crystal  space group  theory  remark  effective mass of electrons [m_0]
Na3HF2  Immm  r2SCAN+D3(BJ)  -  0.71
Ca$_{6}$SnSe$_{2}$S$_{6}$  Fm-3m  rev-vdW-DF2  -  0.31
tetragonal scheelite LuNbO$_{4}$  -  WC  doubtful  2.12
Li$_{2}$TaBiO$_{6}$  R3  DFT (PBEsol)  -  0.75
LiHgI$_{3}$  C2/m  r2SCAN meta-GGA  -  0.33
Cd$_{2}$Sn$_{2}$S$_{3}$Se  R3m  HSE06 hybrid DFT  -  0.19
TiSiO$_{4}$  I-4m2  PBEsol+U  doubtful  5.19
CsRbLi$_{2}$Hg$_{2}$S$_{4}$  Cmm2  AM05  -  0.53
Ga$_{2}$AlPAs$_{2}$  I-4m2  r2SCAN meta-GGA  doubtful  0.33
Cs$_{2}$SrSn$_{2}$Se$_{4}$  C2/m  TASK  -  0.44
ZrPt$_{2}$S$_{5}$Se  P3m1  r2SCAN+D3(BJ)  -  0.51
SrSn$_{2}$Br$_{5}$Cl  Cm  r2SCAN meta-GGA  -  0.80
CsNaZn$_{2}$P$_{2}$  P-3m1  mBJ  -  0.52
Ca$_{2}$ZnO$_{3}$  C2/m  vdW-DF-cx  -  0.34
ordered HgTe$_{0.75}$Se$_{0.25}$  Pm  HSE06+D3(BJ)  -  0.17
Cs$_{4}$Au$_{2}$BiSb  Amm2  AK13  -  0.83
Al4AsSb3  Pmm2  DFT (PBEsol)  -  0.16
Ba$_{2}$MgO$_{3}$  Immm  r2SCAN meta-GGA  -  0.52
La2CCl2  P-3m1  LDA+U  -  0.51
ordered KBr$_{0.2}$I$_{0.8}$  I4/mmm  DFT (PBEsol)  -  0.34
PbZn$_{4}$S$_{4}$Te  R3m  r2SCAN meta-GGA  doubtful: the gap is so narrow that the bands may be inverted  0.78
Rb$_{5}$AgO$_{2}$Te  P4/mmm  GAM  -  0.45
Cu$_{2}$O$_{3}$  Fdd2  r2SCAN meta-GGA  -  1.14
CaGa2O4  P21  HSE06 hybrid DFT  -  0.38
LiGaSTe  Cc  DFT-LDA  doubtful  0.41
KCuCl2  I-42d  r2SCAN meta-GGA  -  0.39
Y$_{2}$Se$_{3}$  P2$_{1}$/m  r2SCAN+rVV10  doubtful  0.53
ZrV$_{2}$O$_{4}$  Imma  r2SCAN meta-GGA  -  1.09
MgBe$_{2}$Zn$_{2}$Te$_{5}$  R3m  TASK  doubtful  0.36
K$_{3}$RbBeAs$_{2}$  R3m  LDA+SOC  -  0.25
InSiO$_{3}$  P-31m  DFT-LDA  -  0.33
CaZrP$_{2}$O$_{8}$  C2/m  DFT (PBEsol)  -  1.52